DFT results

At the HSE06 level, tetragonal Ag₃RhSc₂Mg₂ (I4/mmm, #139) shows a formation energy of -0.44 eV per atom.
At the HSE06 level, Os_{Fe} in cubic Al₃FeBa (Pm3̄m, #221) (1 in 7) (remark: doubtful: it includes the strain energy of another functional's geometry) shows a substitution energy of -2.31 eV.
At the r²SCAN level, YSi2 (P6/mmm) shows a density of states within about 0.4 eV of the Fermi level of 0.499 states/eV per atom.
According to HSE06, the (112̄0) face of hexagonal Hg₂Yb (P6/mmm, #191) (9.7 Å film) (remark: doubtful: it includes the strain energy of another functional's geometry) has a surface energy of 0.77 J/m².
According to WC, KAgZrF6 (P312) (remark: doubtful: it includes the strain energy of another functional's geometry) has a formation energy of -2.95 eV per atom.
At the HSE06 level, the (112̄0) face of rhombohedral Ge₆SiC (R3m, #160) (5.7 Å film) shows a work function of 4.82 eV.
According to PBEsol, a slab cut parallel to the (0001) plane of SnAg₃ (about 7 Å thick, with Pb for the outermost Sn) has a work function of 4.40 eV.
At the PBEsol level, the (001) face of triclinic ZrHf₂Sc₈ (P1̄, #2) (13.7 Å film) shows a density of states within about 0.2 eV of the Fermi level of 1.599 states/eV per atom.
At the PBEsol level, the (110) face of orthorhombic Pt₂YCa (Amm2, #38) (10.0 Å film) shows a density of states within about 0.2 eV of the Fermi level of 0.478 states/eV per atom.
According to HSE06, the (110) face of tetragonal HfSc₄Mg₃ (P4/mmm, #123) (6.8 Å film) has a density of states within about 0.2 eV of the Fermi level of 0.859 states/eV per atom.
According to HSE06, monoclinic Zn₂BeTeSe₂ (Cm, #8) has a volume of 22.9 Å³ per atom.
At the r2SCAN+SOC level, rock-salt lead(II) selenide (Fm3̄m, #225) (remark: doubtful: the gap is so narrow that the bands may be crossed or inverted) shows a calculated band gap of 0.09 eV. When it is measured, the band gap is 0.28 eV (300 K).